crystal & theory & remark & dissociation energy at 0 K [eV] \\
\hline
the gas-phase dissociation HfH3Cl⁺ (rearranged) → HfH2Cl⁺ + H & ωB97M-V//ωB97X-D3(BJ) & not checked against measurements & 1.70 \\
the gas-phase dissociation Zr(NH2)2(NMe2)2⁻ → Zr(NH2)2(NMe2)⁻ + NMe2 & ωB97M-V//ωB97X-D3(BJ) & not checked against measurements; more diffuse functions might bind the anion more; the ion is at best metastable & 3.12 \\
gas-phase unimolecular decomposition of the ZnH(SH) cation to Zn(SH) + H⁺ & ωB97M-V//ωB97X-D3(BJ) & not checked against measurements & 7.25 \\
gas-phase unimolecular decomposition of the BCl$_2$(PH$_3$) cation to BCl(PH$_3$) + Cl⁺ & ωB97M-V//ωB97X-D3(BJ) & not checked against measurements; a ground state's spin is unsure; a ligand is only loosely held, with no true bond & 11.10 \\
gas-phase unimolecular decomposition of the PtBr$_3$ cation to PtBr$_2$ + Br⁺ & ωB97M-V//ωB97X-D3(BJ) & not checked against measurements & 3.36 \\
the gas-phase dissociation Zr(O)H2⁻ → ZrH2⁻ + O & ωB97M-V//ωB97X-D3(BJ) & not checked against measurements & 8.46 \\
dissociation of AsO$_2$Br⁻ into AsOBr and O⁻ in the gas phase & ωB97M-V//ωB97X-D3(BJ) & not checked against measurements & 4.34 \\
the gas-phase dissociation SiH3(OPh)⁺ → SiH2(OPh) + H⁺ & ωB97M-V//ωB97X-D3(BJ) & not checked against measurements & 9.21 \\